With r²SCAN with a full core hole, we obtain for an O atom (neighbours Ga at 1.87 Å (which has 4 O), In at 2.15 Å (5 O), In at 2.19 Å (5 O); 2.86 Å from the defect) at an O vacancy (charge 0; the missing O was bonded to 3 In; nearest metals In at 1.8 Å, In at 2.3 Å, In at 2.3 Å, Ga at 3.6 Å and Zn at 3.6 Å) in low-density amorphous structure of InGaZnO4 at 5.53 grams per cubic centimetre (remark: such values missed their lab check; a learned potential made the glass) a shift of the onset of the O K-edge absorption (relative to the same atom without the defect) of -0.40 eV and a shift of the centroid of the O K-edge absorption (relative to the same atom without the defect) of 0.06 eV.